r2SCAN+U run on monoclinic O₅PSrV (C2/c) finished: formation enthalpy = -2.90 eV per atom
r2SCAN run on orthorhombic Ga₉Mg₁₁Ni₄ (Cmmm) finished: formation enthalpy = -0.18 eV per atom
r2SCAN run on trigonal IrLaO₆Pd (P-31c) finished: formation enthalpy = -1.54 eV per atom
r2SCAN run on tetragonal As₂HfSi₂Ta (P4mm) finished: formation enthalpy = -0.65 eV per atom
r2SCAN+rVV10 run on triclinic C₁₄H₁₀N₄O₃ (P-1) finished: formation enthalpy = -0.07 eV per atom
r2SCAN run on tetragonal BaCu₂EuF₂Se₂ (P4mm) finished: formation enthalpy = -2.22 eV per atom
r2SCAN+rVV10 run on triclinic C₂₆H₃₂N₂O₈ (P-1) finished: formation enthalpy = -0.30 eV per atom
r2SCAN run on tetragonal IrNi₂Zr₅ (I4/mcm) finished: formation enthalpy = -0.48 eV per atom
r2SCAN run on tetragonal NSb₂Sc₄ (I4/mmm) finished: formation enthalpy = -1.28 eV per atom
r2SCAN run on tetragonal AlBa₂Zn₇ (P-4m2) finished: formation enthalpy = -0.21 eV per atom
r2SCAN run on monoclinic BaCuGaP₂ (C2/m) finished: formation enthalpy = -0.71 eV per atom
r2SCAN run on monoclinic CuHgO₄P (C2/m) finished: formation enthalpy = -1.51 eV per atom
r2SCAN run on tetragonal AuTi (P4/mmm) finished: formation enthalpy = -0.43 eV per atom
r2SCAN+U run on triclinic FeO₈P₂SrZn (P-1) finished: formation enthalpy = -2.55 eV per atom
r2SCAN run on tetragonal Hf₂Ni₂Sc (P4/mbm) finished: formation enthalpy = -0.35 eV per atom
r2SCAN run on hexagonal Sb₃Sc₁₀Te₃ (P-62m) finished: formation enthalpy = -0.95 eV per atom
r2SCAN run on Sr2PtAgZn6 (C2/m) finished: formation enthalpy = -0.31 eV per atom
r2SCAN run on orthorhombic CuFeZn₄ (Cmmm) finished: formation enthalpy = 0.00 eV per atom
r2SCAN run on Ti2AuZn3 (Fmmm) finished: formation enthalpy = -0.31 eV per atom
r2SCAN run on rhombohedral NSnTi₂ (R3m) finished: formation enthalpy = -1.14 eV per atom
r2SCAN run on tetragonal Ca₂Cs₂F₇Rb (I4/mmm) finished: formation enthalpy = -3.59 eV per atom
r2SCAN+rVV10 run on orthorhombic BaBiSn₂Sr (Imm2) finished: formation enthalpy = -0.75 eV per atom
r2SCAN+rVV10 run on triclinic InSe₂Sr (P1) finished: formation enthalpy = -1.41 eV per atom
r2SCAN+rVV10 run on orthorhombic K₂PbS₄Sn (Pmn2₁) finished: formation enthalpy = -0.92 eV per atom